Simulation summary

AlN, C-for-N substitution neighboring a Ga-for-Al substitution (C_N–Ga_Al), C3v-symmetric defect, net charge -1
functional: PBEsol at r²SCAN's lattice
mean separation of the defect's carbon atom from 3 neighbouring aluminum atoms: 1.891 Å